{"formula": "MnPd3Al2", "sg": "P4/mmm", "xc": "DFT-r2SCAN", "magnetic moment [μB/atom]": 0.00}